Calculated properties

Pd₈AgGa₂ in C2/m, no. 12 by r2SCAN → C11 214 GPa, C12 142 GPa, C13 108 GPa, C22 206 GPa, C23 142 GPa, C33 236 GPa
SrCaZnAsP in Cmc2₁, no. 36 by r2SCAN → C44 32.3 GPa, C55 40.9 GPa, C66 46.1 GPa